{"compound": "a-InGaZnO4 (cooling rate 270 K/ps)", "system": "O atom (bonded to 3 Ga at 1.89 to 1.94 Å), no defects, quench #1", "method": "HSE06 on r2SCAN geometries", "remark": "such values missed their lab check; a learned potential made the glass", "¹⁷O quadrupole coupling constant (C_Q) [MHz]": 5.11}
{"compound": "non-crystalline In-Ga oxide of metal composition In:Ga = 1:1", "system": "O atom (neighbours Ga at 1.83 Å (which has 4 O), In at 2.14 Å (4 O), In at 2.17 Å (6 O); 2.18 Å from the defect) at an O vacancy (charge +2; the missing O was bonded to 1 In and 2 Ga; nearest metals Ga at 2.3 Å, Ga at 2.3 Å, Ga at 2.6 Å, Ga at 2.8 Å and In at 3.1 Å)", "method": "HSE06 on r2SCAN geometries", "remark": "such values missed their lab check; a learned potential made the glass", "¹⁷O quadrupole coupling constant (C_Q) [MHz]": 4.30, "electric-field-gradient (EFG) asymmetry η": 0.52}
{"compound": "amorphous In-Ga-Zn oxide (In:Ga:Zn = 3:1:2)", "system": "O atom (bonded to 2 In and 1 Ga; 3.18 Å from the defect) at interstitial H (charge +1; as a hydroxyl; nearest metals Zn at 2.5 Å, In at 2.7 Å, Ga at 2.8 Å, Ga at 3.0 Å and In at 3.1 Å)", "method": "r2SCAN meta-GGA", "remark": "such values missed their lab check; a learned potential made the glass; the structure isn't a minimum in HSE06", "¹⁷O quadrupole coupling constant (C_Q) [MHz]": 5.86, "electric-field-gradient (EFG) asymmetry η": 0.60}
{"compound": "amorphous In-Ga-Zn-O (In:Ga:Zn = 2:2:1)", "system": "O atom (bonded to 1 In, 1 Ga and 2 Zn at 1.97 to 2.20 Å), no defects, quench #4", "method": "HSE06 on r2SCAN geometries", "remark": "such values missed their lab check; a learned potential made the glass", "¹⁷O quadrupole coupling constant (C_Q) [MHz]": 1.85}
{"compound": "amorphous In-Ga-Zn-O (In:Ga:Zn = 2:1:1)", "system": "O atom (bonded to 3 In and 1 Zn; to 1 In, 1 Ga and 1 Zn without the defect; 3.36 Å from the defect) at interstitial H (charge -1; as a hydroxyl; nearest metals Ga at 2.4 Å, Zn at 2.6 Å, Ga at 2.6 Å, Ga at 2.6 Å and In at 2.9 Å)", "method": "LAK on r2SCAN geometries", "remark": "such values missed their lab check; a learned potential made the glass; the structure isn't a minimum in HSE06; metals trap two of the electrons, and in HSE06 such forms are almost never as stable as charge +1; includes a lasting rearrangement of the glass", "¹⁷O quadrupole coupling constant (C_Q) [MHz]": -0.95}
{"compound": "amorphous In-Ga oxide (In:Ga = 3:1)", "system": "O atom (bonded to 1 In and 2 Ga; 2.50 Å from the defect) at interstitial H (charge +1; as a hydroxyl; nearest metals Ga at 2.4 Å, In at 2.5 Å, Ga at 2.5 Å, In at 2.5 Å and In at 2.6 Å)", "method": "HSE06 on r2SCAN geometries", "remark": "such values missed their lab check; a learned potential made the glass; the structure isn't a minimum in HSE06", "¹⁷O quadrupole coupling constant (C_Q) [MHz]": 5.36}
{"compound": "amorphous In-Ga-Zn-O (In:Ga:Zn = 1:3:2)", "system": "O atom (bonded to 2 In and 1 Zn; 2.85 Å from the defect) at an O vacancy holding two H (charge +2; as one H on metal and a hydroxyl; the missing O was bonded to 2 Ga and 1 Zn; nearest metals Ga at 1.9 Å, Ga at 2.0 Å, Zn at 2.9 Å, Ga at 3.3 Å and Ga at 3.3 Å)", "method": "LAK on r2SCAN geometries", "remark": "such values missed their lab check; a learned potential made the glass", "¹⁷O quadrupole coupling constant (C_Q) [MHz]": 5.81}
{"compound": "amorphous In-Ga-Zn-O (In:Ga:Zn = 1:1:4)", "system": "O atom (neighbours Ga at 1.86 Å (which has 4 O), Zn at 2.07 Å (4 O), Zn at 2.09 Å (4 O), In at 2.19 Å (5 O); 2.15 Å from the defect) at an O vacancy (charge 0; the missing O was bonded to 1 In, 1 Ga and 1 Zn; nearest metals In at 1.9 Å, Zn at 2.0 Å, Ga at 2.0 Å, Zn at 3.2 Å and Zn at 3.3 Å)", "method": "LAK on r2SCAN geometries", "remark": "such values missed their lab check; a learned potential made the glass; it may ionize in a larger cell", "¹⁷O quadrupole coupling constant (C_Q) [MHz]": -2.90, "electric-field-gradient (EFG) asymmetry η": 0.59}
{"compound": "amorphous In-Zn oxide (In:Zn = 1:3)", "system": "O atom (bonded to 4 Zn; 3.62 Å from the defect) at interstitial H (charge +1; as a hydroxyl; nearest metals Zn at 2.5 Å, Zn at 2.5 Å, Zn at 2.6 Å, Zn at 2.6 Å and Zn at 2.6 Å)", "method": "LAK on r2SCAN geometries", "remark": "such values missed their lab check; a learned potential made the glass; includes a lasting rearrangement of the glass; the sign means little, as η is near 1", "¹⁷O quadrupole coupling constant (C_Q) [MHz]": 2.77}
{"compound": "a-Ga2O3", "system": "O atom (neighbours Ga at 1.84 Å (which has 4 O), Ga at 1.88 Å (4 O), Ga at 1.95 Å (5 O); 2.58 Å from the defect) at interstitial H (charge -1; as H on metal; nearest metals Ga at 1.6 Å, Ga at 2.5 Å, Ga at 2.6 Å, Ga at 2.8 Å and Ga at 3.7 Å)", "method": "r2SCAN meta-GGA", "remark": "such values missed their lab check; a learned potential made the glass; usually not the lowest form at this charge; includes a lasting rearrangement of the glass", "¹⁷O quadrupole coupling constant (C_Q) [MHz]": 6.23, "electric-field-gradient (EFG) asymmetry η": 0.36}
{"compound": "non-crystalline Ga-Zn oxide of metal composition Ga:Zn = 5:1", "system": "O atom (bonded to 3 Ga; to 4 Ga without the defect; 3.34 Å from the defect) at an O vacancy holding one H (charge +1; as H on metal; the missing O was bonded to 2 Ga and 1 Zn; nearest metals Ga at 1.9 Å, Ga at 2.0 Å, Ga at 3.2 Å, Ga at 3.3 Å and Zn at 3.5 Å)", "method": "r2SCAN meta-GGA", "remark": "such values missed their lab check; a learned potential made the glass", "¹⁷O quadrupole coupling constant (C_Q) [MHz]": -3.26, "electric-field-gradient (EFG) asymmetry η": 0.74}